Simulation summary

substitutional C on an O site with added H near the amorphous Al2O3/amorphous InGaZn4O7 interface, 1.9 Å from interface 1 on the amorphous InGaZn4O7 side by r2SCAN (remark: one site in one model; a metastable level in HSE06; the glass itself may hold the carrier; the passivant doesn't stay bonded at the defect; its depth differs with its charge; the same calculation in HSE06 missed its lab check) => thermodynamic transition level ε(+2/+1) relative to the valence band maximum of amorphous InGaZn4O7 0.89 eV
oxygen interstitial near the heterointerface of an amorphous HfO2 film on amorphous InGaZn4O7, on the a-InGaZn4O7 side, 4.0 Å from interface 2, bonds: 1 O at charge +2, 4 Zn at charge -2 by r2SCAN (remark: one site in one model; a metastable level in HSE06; the glass itself may hold the carrier; the same calculation in HSE06 missed its lab check) => thermodynamic transition level ε(0/-1) relative to the valence band maximum of amorphous InGaZn4O7 0.89 eV, thermodynamic transition level ε(-1/-2) relative to the valence band maximum of amorphous InGaZn4O7 0.72 eV